DFT results

Calculations on Sr8S2TeSe5 (space group Immm) with PBEsol yield a ΔHf of -2.04 eV atom⁻¹.
Calculations on the (010) surface of In3Al2As4Sb (space group Imm2) (4.3 Å film) with r2SCAN+D3(BJ) yield a VBM depth below vacuum of 4.93 eV.